{"compound": "otherwise Cl-passivated Si(001)-2×1 surface", "system": "reaction PH3(g) → PH2* + H* (dissociative adsorption) at the two atoms of one dimer (bare Si and bare Si), 2.36 nm² cell", "method": "HSE06-D3(BJ)//r2SCAN+rVV10 with a CCSD(T) cluster correction", "remark": "r2SCAN+rVV10 missed its lab check on barriers", "energy barrier measured from the adsorbed state [eV]": 0.90, "apparent barrier referenced to separated reactants [eV]": -0.56, "reverse activation energy [eV]": 1.98}
{"compound": "methylated amorphous SiO2 (a model of SiOCH), with 2.8 Si-CH3 and 1.4 OH per nm²", "system": "reaction O-H* + Ru(EtCp)(dmpd) → O-Ru(EtCp)* + Hdmpd (Ru(EtCp)(dmpd) = (2,4-dimethylpentadienyl)(ethylcyclopentadienyl)ruthenium), 1.45 nm² cell", "method": "optB88-vdW//r2SCAN+rVV10", "remark": "r2SCAN+rVV10 missed its lab check on barriers; one patch of a glass that a learned potential made; the saddle may be that of another motion; the slab may have a lower form", "reaction barrier from the adsorbed state [eV]": 1.31, "transition-state energy referenced to the reactants at infinite separation [eV]": 0.12}